Simulation summary

formula  space group  system  experiment  method  remark  result
stannite Cu₂CdSnTe₄  -  zinc at the cadmium position, sublattice concentration 1/4  -  GGA-PBEsol  -  substitution energy 0.00 eV
D019 WCo3  P63/mmc  Al substituting for Co, 1 in 18  -  HISS  -  density of states N(E) averaged over approximately E_F ± 0.4 eV 0.394 states/eV per atom; electron spin polarization in an energy window around E_F 19.85 %; cell spin magnetic moment 29.43 Bohr magnetons; max. atomic spin moment m_s 1.908 Bohr magnetons
Sr2CaAu  Pnma  (010) surface, 20.6 Å film  -  GGA-PBEsol  -  density of states N(E) averaged over approximately E_F ± 0.2 eV 0.902 states/eV per atom
Zn2SiO4-V  Imma  Mn substituting for Si, 1 in 4  undoped Zn2SiO4 (willemite, R-3): band gap = 5.4 eV  AM05  -  computed width of the largest electronic gap close to E_F 0.377 eV; computed energy gap between occupied and unoccupied states 0.138 eV
CuInTe₂ (copper indium telluride)  Pmn2₁  neutral copper antisite on the tellurium site (next to 3 Cu and 1 In), 32-atom supercell, referenced to the pure elements  -  MACE-MPA-0 (machine-learned potential)  doubtful: a label or description may not fit the structure that was computed  E_f 1.76 eV
La2YCu3O6  C2/m  (110) surface, 10.8 Å film  -  LDA  -  ionization potential 4.21 eV
Sc4Zr5  I4/mmm  (110) surface, 20.2 Å film  -  r²SCAN  -  WF 3.09 eV
RuPtNi₂  I4̄m2  -  -  MACE-MPA-0 (machine-learned potential)  -  elastic constant C44 137.2 GPa; Poisson's ratio from the Hill-averaged bulk and shear moduli 0.313; isotropic aggregate V_P 5.507 km/s; isotropic aggregate V_S 2.871 km/s; elastic Debye temperature θ_D 406.6 K
Sc₃RuPt₂  P4/mmm  -  -  r²SCAN  -  cell volume per atom 17.1 Å³/atom
La₃ZnIn₂  P3̄m1  -  -  HSE  doubtful: it includes the strain energy of another functional's geometry  formation enthalpy -0.54 eV/atom
Ta2W9Mo  I4/mmm  neutral W vacancy (site 1 of 4), 24-atom cell  -  r²SCAN+SOC  -  density of states N(E) averaged over approximately E_F ± 0.4 eV 0.486 states/eV per atom
Ga₃Al₃As₄Sb₂  P3m1  neutral native antimony interstitial, 48-atom supercell, referenced to the pure elements  -  MACE-MPA-0 (machine-learned potential)  -  E_f 3.18 eV
ZrPdSn  P6₃/mmc  (112̄0) surface, 9.3 Å thin film  -  HSE  -  computed bandgap 0.00 eV
IrB (iridium monoboride)  Cmcm  (1 0 0) surface, 8.1 Å thin film  -  LDA  -  density of states N(E) averaged over approximately E_F ± 0.2 eV 0.323 states/eV per atom
MgMn2Cl6  C2/m  neutral Cl vacancy (next to 2 Mg and 1 Mn), 36-atom cell, from the pure elements  -  r²SCAN+rVV10  not the ground state; doubtful: the run may have ended in a false, metastable or unconverged electronic or spin state  E_f 4.88 eV
ordered In₀.₅Sc₀.₅N  Pmc2₁  (0 1 0) surface, 12.2 Å thin film  -  GGA-PBEsol  -  computed bandgap 1.19 eV